Task: estimate the DFT-LDA result for Na5Li3O4 in P-43m.
Answer: formation energy -1.6 eV per atom

Q: What does PET-OMat-S (machine-learned potential) give for MgPb2SnTe4 in P2/m?
A: The formation energy is -0.5 eV per atom.